cubic Sc6Al2N [Fm-3m, cubic] | r²SCAN | volume 19 A^3/atom
hexagonal Ta2Nb10SnC4P7 [P-6m2, hexagonal] | r²SCAN | volume 15 A^3/atom